Calculated properties

## OH/H-terminated Si(100)-(2×1) (one of each per dimer, all OH on the same side of the dimer row), C atom (in C5H9N2, which has no bond to the surface; bonded to 3 H and N; C-N 1.46 Å) of reacted 1,3-dimethylimidazol-2-ylidene (turned into C5H9N2 (with H from the slab, with no bond to the surface)), coverage 0.85 per nm²
PBEsol ΔSCF on r²SCAN+rVV10 geometries results
remark: not checked against measurements; other products may be lower
core-level C 1s binding-energy shift (relative to C bonded to 3 H and N in gaseous IMe): -0.41 eV

## surface of dried amorphous SiO₂, with exposed Si atoms under strain and 1.4 free OH per square nanometre, C atom (in C2H5; bonded to 2 H and C, and to Si of the surface) of reacted GaEt3 (split into C4H10Ga (on O) and C2H5 (on Si)), coverage 0.69 per nm²
PBEsol ΔSCF on r²SCAN+rVV10 geometries results
remark: not checked against measurements; one small patch, and a learned potential made the glass; the surface is metastable, as it has a lower form; other products may be lower
core-level C 1s binding-energy shift (relative to C bonded to 2 H, C and Ga in gaseous GaEt3): 0.79 eV

## bare Mo(110), C atom (bonded to H, 2 C and Mo, and to Mo of the surface; C-C 1.44 to 1.48 Å, C-Mo 2.40 Å, C-surface Mo 2.55 Å; one of 2 alike) of intact adsorbed Mo(C6H6)2, coverage 0.89 per nm²
r²SCAN ΔSCF on r²SCAN+rVV10 geometries results
remark: not checked against measurements; partly dissociated, with a bond stretched by over 18%; at best metastable, as a reacted form is lower
core-level C 1s binding-energy shift (relative to C bonded to H, 2 C and Mo in gaseous Mo(C6H6)2, after adding the adsorbate-free surface's work function): -0.87 eV
initial-state part of the C 1s shift (relative to C bonded to H, 2 C and Mo in gaseous Mo(C6H6)2, after adding the adsorbate-free surface's work function): 1.45 eV
final-state (screening) part of the C 1s shift (relative to C bonded to H, 2 C and Mo in gaseous Mo(C6H6)2, after adding the adsorbate-free surface's work function): -2.32 eV

## O(2×2)/Ru(0001) surface with hcp-site O at 1/4 ML coverage, C atom (in C2H5; bonded to 3 H and C) of the adsorbed product of the step ZnEt2 → ZnEt* + Et*, coverage 0.99 per nm²
RPBE ΔSCF on r²SCAN+rVV10 geometries results
remark: not checked against measurements; the product may have lower forms
shift in carbon 1s binding energy from that of C bonded to 3 H and C in diethylzinc (DEZ) vapor, once the pre-adsorption surface work function is added: -0.96 eV